Simulation summary

Formula  Symmetry  Method  E_form [eV/atom]
AlGe14Si  R3m  r²SCAN  0.03
K2Au3Te3  P63/mcm  r²SCAN  -0.55
NaLiB12C2  Imma  r²SCAN  -0.23
Ti4Sn2N3  P-3m1  r²SCAN  -1.30
NaTa7Sn2C6  P-6m2  r²SCAN  -0.54
BiIn7Ga16N24  Pm  HSE  -0.28
PbSi23  P3m1  r²SCAN  0.06
LiZn2AlS4  Pc  r2SCAN+rVV10  -1.21